SrCd₂Sb₂ [No. 164]; r2SCAN+rVV10; density 6.11 g/cm³; energy above competing phases -60 meV/atom; cohesive energy 2.68 eV/atom
gallium monoselenide [No. 164]; r2SCAN+D4; energy above competing phases 5 meV/atom
AgTmGe₂Se₄ [No. 8]; HSE06 hybrid DFT (remark: 4f levels left out); calculated least direct gap 0.96 eV
NaCuCO3 [P21/m]; r2SCAN+rVV10; calculated band gap 2.0 eV
CsAcGeTe₄ [No. 4]; r2SCAN, an upper bound; barrier to reversing the polarisation 8.4 meV per atom
Ba₂Pd [No. 139]; r2SCAN meta-GGA; volume 40 Å³/atom
Cs4SnSiP4 [C2]; r2SCAN+rVV10; density 3.44 g/cm³; energy above competing phases 170 meV/atom; cohesive energy 2.98 eV/atom
NaAu(SH)2 [C2]; r2SCAN meta-GGA; calculated band gap 3.2 eV
GaTeBr3Cl4 [P213]; r2SCAN+D4; density 3.12 g/cm³; energy above competing phases 2 meV/atom
Hf₂TcIn [No. 123]; r2SCAN meta-GGA; net magnetic moment 0.0 μB/atom
Li3Ca4OsN4 [Cmmm]; GGA-PBEsol; density 3.83 g/cm³; states at Fermi level 0.34 per eV per atom
NiBi6Br [Cm]; r2SCAN+rVV10; states at Fermi level 0.25 per eV per atom
ScB2C2 [Pbam]; r2SCAN meta-GGA; formation energy -0.5 eV/atom
CsPdBi [No. 198]; the learned potential PET-MAD, at its own relaxed structure and not DFT's; volume, as a learned potential alone relaxes it 35.79 Å³ per atom; formation energy, as a learned potential alone relaxes it -0.330 eV per atom; energy above rivals, as a learned potential alone relaxes it 114 meV per atom
BaIn₃ [No. 221], wavelength: 633, thickness: 10; GGA-PBE; least plasma energy over polarisations 5.55 eV; reflectance at 633 nm 81 %; plasmonic quality −ε1/ε2 at 633 nm 1.76; lightness L* 90; redness a* 4; yellowness b* 6
chalcopyrite CGSe [No. 122]; r2SCAN meta-GGA; density-of-states mass of the electrons 0.08 mₑ; electron mass in the lightest direction 0.09 mₑ; electron mass in the heaviest direction 0.09 mₑ; electrons' distance to the next band at their edge 1.59 eV; density-of-states mass of the holes 0.74 mₑ; hole mass in the lightest direction 0.49 mₑ; vs measured: hole mass = 1.2 m_e
defect chalcopyrite HgAl₂S₄; r2SCAN meta-GGA; hole mass in the heaviest direction 2.44 mₑ; holes' distance to the next band at their edge 0.33 eV; least vertical distance from the electrons' band to the next, near its edge 1.47 eV; holes' least distance to the next band, among the states near their edge 0.16 eV; distance from the electrons' edge to the other spin's 0.00 eV; distance from the holes' edge to the other spin's 0.00 eV
Na2PbCl6 [P-31m]; r2SCAN+rVV10; net magnetic moment 0.0 μB/atom
CdSbS₂Br [No. 12]; r2SCAN+D4; density-of-states mass of the electrons 1.17 mₑ; electrons' least distance to the next band, among the states near their edge 0.35 eV; electron mass in the lightest direction 0.19 mₑ; electron mass in the heaviest direction 3.82 mₑ; electrons' distance to the next band at their edge 0.69 eV; density-of-states mass of the holes 2.54 mₑ
Pt₃Sb [No. 139]; r2SCAN meta-GGA; density 17.46 g/cm³; energy above competing phases 79 meV/atom; cohesive energy 5.08 eV/atom; states at Fermi level 0.13 per eV per atom
cadmium carbodiimide [No. 166]; r2SCAN+rVV10; lowest optical vibration at Γ 203 cm⁻¹; highest vibration at Γ, with the longitudinal shift 2222 cm⁻¹
HfCoSn [No. 189]; r2SCAN meta-GGA; Fermi velocity 3.58 10⁵ m/s
CaZn2P2 [P-3m1]; r2SCAN meta-GGA; lattice thermal conductivity in its best direction at 300 K by the Boltzmann equation in r2SCAN 7.08 W/(m K); free path beyond which half of the heat is carried at 300 K by the Boltzmann equation in r2SCAN 49.3 nm; mean lattice thermal conductivity with one isotope of each element at 300 K by the Boltzmann equation in r2SCAN 6.53 W/(m K); share of the heat-carrying phonons' scattering that is by four-phonon collisions at 300 K by the Boltzmann equation in r2SCAN 7 %; share of the lattice thermal conductivity in r2SCAN at 300 K that is left in grains of 50 nm 51 %
2H-copper indium oxide; HSE06 hybrid DFT; calculated least direct gap 2.63 eV